First-principles data

PET-MAD-S 1.6 (machine-learned potential) predicts that Pb_Ge (8-fold site) in Ca₅Ge₃ (I4/mcm, No. 140) (1 in every 12 substituted) has a substitutional energy of -0.27 eV.
r²SCAN+rVV10 gives NiAlGe (F-43m, No. 216) a formation energy of -0.42 eV/atom.
r²SCAN+D3(BJ)-ATM gives Nb₂Ru₆B (Fm-3m, No. 225) a formation energy of -0.33 eV/atom.
HSE predicts that CdZn₅O₆ (C222, No. 21) has a calculated width of the largest electronic gap close to EF of 2.039 eV and a calculated energy gap between occupied and unoccupied states of 2.039 eV.
PET-MAD-S 1.6 (machine-learned potential) predicts that the (110) surface of ScRhPtZn (F-43m) (8.8 Å film) has a surface energy per unit area of 1.58 J/m².
GGA-PBEsol gives a (001)-oriented surface of NaO₄I (C2/c, No. 15) (11.7 Å thick film) a surface energy per unit area of 0.19 J/m².
r²SCAN predicts that HfTi₄MoN₆ (C2/m, No. 12) has an a of 10.09 Å, a cell parameter along the b axis of 3.031 Å, a unit-cell edge length c of 8.647 Å, a theoretical density of 7.621 g cm⁻³, an avg. NN distance rNN of 2.096 Å and a ∠(a, c) of the conventional cell of 115.0 degrees.
Stillinger-Weber (force field) gives Cd₆Te₅Se (Cm, No. 8) a G_VRH of 21.29 GPa, a modulus of elasticity (Hill average) of 55.04 GPa, a highest phonon frequency at q = 0 for the cell used in the calculation of 229.6 cm-1, a Poisson's ratio from the Hill-averaged bulk and shear moduli of 0.293, an isotropic aggregate VP of 3.521 km/s and a polycrystalline shear wave velocity of 1.906 km/s.
GGA-PBEsol gives Sc2HfRu3 (P4/mmm) a K0 of 174 GPa.
r²SCAN+rVV10 gives P_Se (next to 1 Ta and 2 W) in Ta₂NbWSe₈ (Pmm2, No. 25) (1 in every 16 substituted) an a of 3.409 Å, a cell parameter along the b axis of 12.94 Å, a unit-cell edge length c of 5.937 Å, an avg. dopant–NN distance (3 neighbors) of 2.410 Å and a lattice volume change on a per-atom basis of -0.568 %.
DD-PBE0 predicts that Ag_Ca (site 1 of 3) in breyite (CaSiO₃) (1 in every 6 substituted) has a calculated energy gap between occupied and unoccupied states of 4.152 eV, a net spin magnetization integrated over the cell of 1 μ_B and a largest local spin magnetic moment μ_spin of 0.630 μ_B.
GGA-PBEsol gives a (010)-oriented surface of ordered TiW₀.₅Mo₀.₅C₂ (C2/m, No. 12) (7.6 Å thick film) a calculated VBM–CBM gap of 0.00 eV.